compound	space group	case	functional	MLFF-predicted energy of ordering for MLFF-relaxed structures not relaxed in DFT [meV per atom]
LuScW2N6	Pc	pair: Lu Sc	a learned potential, in random cells that it relaxed and DFT didn't	-1